First-principles data

Task: estimate the GGA-PBE result for B2 TiPt [Pm-3m, cubic].
Answer: electronic DOS in a window of about ±0.2 eV centered on the Fermi energy 1.380 states/eV per atom and Fermi-surface average of vF 4.008 10⁵ m/s

Q: What does r²SCAN give for BaPbNb2O6 [P4/mmm, tetragonal]?
A: The electronic DOS in a window of about ±0.2 eV centered on the Fermi energy is 0.290 states/eV per atom.

Q: What does GGA-PBE give for NiCo5Pd2 [P3m1, trigonal] ((0001) in-plane biaxial strain of -1.5%)?
A: The electronic DOS in a window of about ±0.2 eV centered on the Fermi energy is 0.907 states/eV per atom, the electron spin polarization in an energy window around EF is -59.38 % and the maximum spin magnetic moment on a single atom is 1.734 Bohr magnetons.

Task: estimate the r²SCAN result for AuBi2 [Fm-3m, cubic].
Answer: electronic DOS in a window of about ±0.2 eV centered on the Fermi energy 0.258 states/eV per atom, Fermi-surface average of vF 13.23 10⁵ m/s, c11 94.23 GPa, c12 60.64 GPa and c44 0.08 GPa

Task: estimate the WC result for MoCoSi [P-62m, hexagonal] (+1.5% uniaxial strain parallel to [11-20]).
Answer: electronic DOS in a window of about ±0.2 eV centered on the Fermi energy 1.091 states/eV per atom

Task: estimate the GGA-PBEsol result for NaAs [P4/mmm] (remark: doubtful).
Answer: electronic DOS in a window of about ±0.2 eV centered on the Fermi energy 0.295 states/eV per atom

Task: estimate the GGA-PBEsol result for Co3AgCuIn [P-6m2, hexagonal] (2.5 GPa).
Answer: electronic DOS in a window of about ±0.2 eV centered on the Fermi energy 1.379 states/eV per atom, electron spin polarization in an energy window around EF -70.79 % and maximum spin magnetic moment on a single atom 1.556 Bohr magnetons

Task: estimate the GGA-PBEsol result for ZrPd5 [F-43m, cubic] (lattice fixed to that of ZrCu5).
Answer: electronic DOS in a window of about ±0.2 eV centered on the Fermi energy 0.527 states/eV per atom

Q: What does rSCAN give for TaSiC2 [P63mc, hexagonal]?
A: The electronic DOS in a window of about ±0.2 eV centered on the Fermi energy is 0.317 states/eV per atom.

Task: estimate the r²SCAN result for V4CN3 [Pm-3m].
Answer: electronic DOS in a window of about ±0.2 eV centered on the Fermi energy 0.733 states/eV per atom

Q: What does GGA-PBEsol give for CoPt3Cu3 [Imm2, orthorhombic] (+2.25% (001) biaxial strain, out-of-plane dimension fixed)?
A: The electronic DOS in a window of about ±0.2 eV centered on the Fermi energy is 1.219 states/eV per atom, the electron spin polarization in an energy window around EF is -42.37 %, the maximum spin magnetic moment on a single atom is 1.787 Bohr magnetons, the energy difference ΔE with respect to the unstrained lattice is 17.27 meV/atom and the mean in-plane stress σ∥ (positive = tensile) is 9.223 GPa.

Q: What does GGA-PBE give for Hf2TiMoN4 [R3m, rhombohedral] ((11-20) in-plane biaxial strain of +0.75%)?
A: The electronic DOS in a window of about ±0.2 eV centered on the Fermi energy is 0.464 states/eV per atom, the energy difference ΔE with respect to the unstrained lattice is 1.570 meV/atom and the mean in-plane stress σ∥ (positive = tensile) is 3.439 GPa.

Task: estimate the MS2 result for TaCu [Pm-3m] (started as P4/mmm) (remark: doubtful).
Answer: electronic DOS in a window of about ±0.2 eV centered on the Fermi energy 0.420 states/eV per atom and Fermi-surface average of vF 3.689 10⁵ m/s

Q: What does LDA give for Sn5C4Ge [R3m, rhombohedral]?
A: The electronic DOS in a window of about ±0.2 eV centered on the Fermi energy is 0.140 states/eV per atom.

Q: What does r2SCAN+D3(BJ)-ATM give for SnSTe [P21/m, monoclinic]?
A: The electronic DOS in a window of about ±0.2 eV centered on the Fermi energy is 0.180 states/eV per atom.

Task: estimate the GGA-PBEsol result for NbTeF2 [P4/mmm, tetragonal] ((001) in-plane biaxial strain of +2.4%).
Answer: electronic DOS in a window of about ±0.2 eV centered on the Fermi energy 0.613 states/eV per atom, Fermi-surface average of vF 4.358 10⁵ m/s, energy difference ΔE with respect to the unstrained lattice 16.71 meV/atom and mean in-plane stress σ∥ (positive = tensile) 4.965 GPa

Task: estimate the GGA-PBEsol result for ReMoO6 [P4/mmm] (at 2.5 GPa).
Answer: electronic DOS in a window of about ±0.2 eV centered on the Fermi energy 0.157 states/eV per atom

Q: What does LDA give for Mo2Co2Ni [I4/mmm, tetragonal] ((110) in-plane biaxial strain of +2.25%)?
A: The electronic DOS in a window of about ±0.2 eV centered on the Fermi energy is 1.256 states/eV per atom, the electron spin polarization in an energy window around EF is -47.19 % and the maximum spin magnetic moment on a single atom is 0.982 Bohr magnetons.

Task: estimate the GGA-PBE result for Cu2TlTe2 [I4/mmm, tetragonal] ((001) in-plane biaxial strain of +1%).
Answer: electronic DOS in a window of about ±0.2 eV centered on the Fermi energy 0.363 states/eV per atom, energy difference ΔE with respect to the unstrained lattice 0.778 meV/atom and mean in-plane stress σ∥ (positive = tensile) 0.524 GPa

Task: estimate the GGA-PBEsol result for Co2PtNiAl4 [P4/mmm].
Answer: electronic DOS in a window of about ±0.2 eV centered on the Fermi energy 0.436 states/eV per atom

Q: What does GGA-PBE give for NiHgPb4 [I422, tetragonal]?
A: The electronic DOS in a window of about ±0.2 eV centered on the Fermi energy is 0.504 states/eV per atom.

Q: What does r2SCAN+D3(BJ) give for purple gold (AuAl2) (+1.6% uniaxial strain parallel to [001])?
A: The electronic DOS in a window of about ±0.2 eV centered on the Fermi energy is 0.295 states/eV per atom and the Fermi-surface average of vF is 11.18 10⁵ m/s.

Q: What does SCAN give for W7Mo [C2/m, monoclinic] ((001) in-plane biaxial strain of -1.2%)?
A: The electronic DOS in a window of about ±0.2 eV centered on the Fermi energy is 0.432 states/eV per atom.

Q: What does GGA-PBEsol give for IrAgCu2 [Pmm2, orthorhombic] (lattice fixed to that of CoAgCu2)?
A: The electronic DOS in a window of about ±0.2 eV centered on the Fermi energy is 0.687 states/eV per atom and the Fermi-surface average of vF is 3.892 10⁵ m/s.